formula	symmetry	case	method	longitudinal sound speed in the polycrystalline material [km s⁻¹]	S-wave velocity of the polycrystalline material [km s⁻¹]	elastic Debye temperature θ_D [K]	experimental value
YRh3C	Pm-3m, #221	-	DFT-PBEsol	5.911	3.016	417.4	-
LiPN2	I-42d	+1% uniaxial strain along [100]	DFT-PBEsol	9.519	5.784	903.4	-
scandium bismuthide	Fm-3m, #225	on the lattice of ScSb	PET-OMAD-S (machine-learned potential)	3.974	2.160	247.3	-
wurtzite boron phosphide	P63mc, #186	-	DFT-PBEsol	11.37	7.390	1067	BP (F-43m): Debye temperature 985 K